compound; space group; theory; result
SrNiIr2Ga4; R-3m; DFT (r2SCAN); worst-axis resistivity scaling figure of merit ρ0 × λ 48.2 ×10⁻¹⁶ Ω m²
Tm6CoBi2; P-62m; r²SCAN+rVV10; "ħω_p 1.91 eV; rms band velocity at the Fermi level 2.78 ×10⁵ m/s; electrical resistivity times electron MFP 41.5 ×10⁻¹⁶ Ω m²; lowest Drude plasma frequency 1.46 eV; maximum plasma frequency 2.59 eV; ρ × λ (best axis) 25.0 ×10⁻¹⁶ Ω m²"